Crystal; System; Method; Remark; EA [eV]
GaTe (gallium monotelluride); atomically thin sheet, uniaxial strain εyy = +3%, y in-plane and ⊥ shortest lattice vector; r2SCAN; -; 3.85
In2Bi2SeTe5; atomically thin sheet; HSE03; doubtful; 4.46
BSb (boron antimonide); atomically thin sheet; PBE; -; 4.19
SnPt2S2Te3Se; sheet, +2.4% uniaxial strain along a shortest lattice vector, other dimensions held; PBEsol; doubtful; 4.15
BiSb5Te9; sheet; PBE+D3(BJ); -; 4.40
MgSnO2; atomically thin sheet, in-plane εxx = εyy = +2%; HSE06@PBE; -; 2.64
ordered SiAs0.5P0.5; atomically thin sheet, in-plane εxx = εyy = +4%; revTPSS; doubtful; 4.21
BiSb3S6; atomically thin sheet; PBE; doubtful; 5.14
ordered HfS1.25Se0.75; atomically thin sheet; MS2; -; 5.12
ordered Hf0.5Ti0.5S2; atomically thin sheet, keeping the HfTiSe4 lattice; LDA; -; 5.90
CrCl3; sheet; revPBE; -; 4.82
SnSb2Te4; sheet, +1.5% biaxial strain in its plane; r2SCAN; -; 4.44
GeTe; sheet; PBEsol; -; 3.47
In2TeSe; sheet; r2SCAN+D3(BJ); doubtful; 3.90
Ge2SbAlS5; atomically thin sheet, in-plane εxx = εyy = +0.8%; HSE06; doubtful; 4.06
ordered MoS1.5Se0.5; atomically thin sheet, in-plane εxx = εyy = +1%; PBEsol; doubtful; 4.39